Simulation summary

W2MoSiGe5 [C2] by PBEsol => formation energy per atom -0.08 eV per atom
monoclinic ordered Ta₀.₅Nb₀.₅N [Pc] by r²SCAN => formation energy per atom -1.30 eV per atom